DFT results

compound, method, remark, result
ScAl3(111) [Pm-3m] on a CaGe2O5(100) [P-1] substrate, r2SCAN+rVV10 with HSE06 band edges, this method failed a lab check: a barrier's change between two metals on one substrate, electron barrier 0.32 eV; hole barrier 4.35 eV
NiSi(001) [Pnma] covered by HfO2(100) [Pca2_1], r2SCAN+rVV10, this method missed its lab check, static permittivity of the film's bulk crystal along the normal 18.5; electronic permittivity of the film's bulk crystal along the normal 4.67
Rh(001) on top of HfO2(210) (polar orthorhombic hafnia type), r2SCAN+rVV10 with HSE06 band edges, -, electron barrier 2.84 eV
FeSi(110) [P2_13] covered by PdS(101) [P4_2/m], r2SCAN+rVV10 with HSE06 band edges, -, valence offset (film less substrate) -0.36 eV; conduction offset (film less substrate) -0.93 eV
Sc4C3(100) [I-43d] covered by MgSc2S4(100) [Fd-3m], r2SCAN+rVV10, -, shortest distance across 2.14 Å
B0.7Sc0.3O1.5/AlGaAs2 interface, r2SCAN with hybrid band edges, a learned potential made the glass; this method failed its lab check, electron barrier 2.104 eV; hole barrier 4.394 eV
Nb5Se4(100) [I4/m] on a CdSe(110) [F-43m] substrate, r2SCAN+rVV10 with HSE06 band edges, this method failed a lab check: a barrier's change between two metals on one substrate, electron barrier -0.29 eV; hole barrier 1.68 eV
BaZr0.25Sn0.75O3/PbZrO3 on Ba0.5Sr0.5HfO3(001), a dielectric-dependent hybrid + SOC, -, hole barrier from the first layer into the second -1.244 eV; calculated first layer's gap 4.709 eV; calculated second layer's gap 3.505 eV